Within HSE06 hybrid DFT, a random solid solution of (Ag0.1Cu0.9)2ZnSnS4 (I-42m) is found to have a calculated E_gap of 1.1 eV. Within r2SCAN meta-GGA, Y2Cu2O5 (Pnma) is found to have a calculated E_gap of 0.8 eV. A random solid solution of MgGe0.875Si0.125As2 (I-42d) was studied in HSE06 hybrid DFT, where its calculated E_gap equals 1.6 eV. A random solid solution of Gd0.75Dy0.25VO3 (Pnma) was studied in HSE06 hybrid DFT (remark: 4f levels left out), where its calculated E_gap equals 2.4 eV. Within HSE06 hybrid DFT, a random solid solution of CuIn0.65Al0.35Te2 (I-42d) is found to have a calculated E_gap of 1.4 eV. Sb2Si3O9 (P63/m) was studied in r2SCAN+rVV10, where its calculated E_gap equals 4.7 eV. Within HSE06 hybrid DFT, a random alloy of Ag1.75Cu0.25CdSiS4 (Pmn21) is found to have a calculated E_gap of 2.2 eV. Within HSE06 hybrid DFT, a random alloy of Cd0.643Mg0.357SiAs2 (I-42d) is found to have a calculated E_gap of 1.8 eV. A random alloy of RuSi0.891Ge0.109 (P213) was studied in HSE06 hybrid DFT, where its calculated E_gap equals 0.7 eV. Within HSE06 hybrid DFT, a random solid solution of AgAl(S0.25Se0.75)2 (I-42d) is found to have a calculated E_gap of 2.5 eV. Within HSE06 hybrid DFT, a random solid solution of Zr2.25Rh0.75N4 (Pnma) is found to have a calculated E_gap of 0.9 eV. A random solid solution of Ca0.125Sr0.875V4O9 (P4/n) was studied in HSE06 hybrid DFT, where its calculated E_gap equals 4.0 eV. Within HSE06 hybrid DFT, a random solid solution of Ni0.25Fe0.75CO3 (R-3c) is found to have a calculated E_gap of 3.4 eV. rock-salt neptunium phosphide was studied in r2SCAN meta-GGA, where its calculated E_gap equals 0.0 eV. CrRhTe4 (P2/m) was studied in r2SCAN+rVV10, where its calculated E_gap equals 0.0 eV. A random solid solution of SnSSe (Se content 50%) (Pnma) was studied in HSE06 hybrid DFT, where its calculated E_gap equals 1.1 eV. Within r2SCAN meta-GGA, ScTiN2 (R-3m) is found to have a calculated E_gap of 0.0 eV. Li2Pt(IO3)6 (P3) was studied in r2SCAN meta-GGA, where its calculated E_gap equals 2.4 eV. Within HSE06 hybrid DFT, a random solid solution of Bi2Fe2Al2O9 (Pbam) is found to have a calculated E_gap of 3.8 eV. EuRh2As2 (I4/mmm) was studied in r2SCAN meta-GGA, where its calculated E_gap equals 0.0 eV. As measured, SrAl4O7 (C2/c) has an optical gap of 5.11 eV (powder, doped with 15% Dy3+, combustion synthesis, UV absorption). Within r2SCAN meta-GGA, strontium dialuminate (C2/c) is found to have a calculated E_gap of 4.5 eV. A random solid solution of SrZnAs0.5Sb0.5F (P4/nmm) was studied in HSE06 hybrid DFT, where its calculated E_gap equals 1.0 eV. A random solid solution of CuAl0.125In0.875S2 (I-42d) was studied in HSE06 hybrid DFT, where its calculated E_gap equals 1.4 eV. Within HSE06 hybrid DFT, a random solid solution of GaAlAs (Ga content 63.6%) (F-43m) is found to have a calculated E_gap of 1.9 eV.